formula & space group & case & functional & remark & energy of substitution [eV] \\
\hline
tetragonal Ga$_3$Te$_4$ & I4$_1$/amd & Ge-for-Ga substitution (6-fold site), substituted fraction x = 1/12 & PBEsol & - & 0.32 \\
rhombohedral Li$_2$TaNbO$_6$ & R3 & Pd-for-Li substitution (site 2 of 2), substituted fraction x = 1/8 & PBE & doubtful: it includes the strain energy of another functional's geometry & 5.26 \\
orthorhombic GeSiO$_4$ & Cmmm & In-for-Si substitution, substituted fraction x = 1/4 & PBEsol & doubtful & 6.24 \\
trigonal ZrHfS$_3$Se & P3m1 & Cl-for-Se substitution, substituted fraction x = 1/4 & PBE+D3(BJ) & - & -0.82 \\
ferroelectric LiTaO3 & R3c & Hg substituting for Li, 1 in 8 & optB88-vdW & doubtful: it includes the strain energy of another functional's geometry & 5.81 \\
trigonal NbReSi & P31m & Al-for-Si substitution (6-fold site), substituted fraction x = 1/9 & r2SCAN+SOC & doubtful: it includes the strain energy of another functional's geometry & 0.67 \\
rhombohedral PbRe$_2$O$_6$ & R$\bar{3}$m & Al-for-Re substitution, substituted fraction x = 1/6 & PBE & doubtful & -3.95 \\
trigonal PbSn$_2$SSe$_2$ & P3m1 & Bi-for-Pb substitution, substituted fraction x = 1/4 & LAK & doubtful: it includes the strain energy of another functional's geometry & 1.66 \\
monoclinic TaW & P2/m & vanadium-for-Ta substitution (next to 2 Ta and 6 W), substituted fraction x = 1/16 & PET-OMat-S (machine-learned potential) & - & 0.07 \\
spinel MgRh2O4 & Fd-3m & Cu substituting for Mg, 1 in 8 & r²SCAN & - & 4.53 \\
monoclinic AuSn$_2$In$_2$ & C2 & Li-for-Au substitution (site 1 of 2), substituted fraction x = 1/6 & PBEsol & - & 0.35 \\
trigonal TiSiC$_2$ & P3m1 & Nb-for-Ti substitution (site 3 of 3), substituted fraction x = 1/9 & PBEsol & - & 0.51 \\
InGa2P3 & Cm & Ge substituting for P (next to 3 Ga and 1 In), under -3.6% of biaxial strain in the (11-20) plane ({110} on the underlying cubic axes), 1 in 12 & PW91 & doubtful: it includes the strain energy of another functional's geometry & 1.47 \\
rhombohedral zinc metastannate & R32 & Al-for-Sn substitution, substituted fraction x = 1/8 & PET-OMat-S (machine-learned potential) & - & -2.06 \\
tetragonal sodium lanthanum titanate & I$\bar{4}$2m & Li-for-Na substitution, substituted fraction x = 1/4 & TPSS & doubtful: it includes the strain energy of another functional's geometry & 0.19 \\
ScSi2NbO8 & I-4m2 & Ta substituting for Nb, 1 in 4 & PBEsol & - & -0.67 \\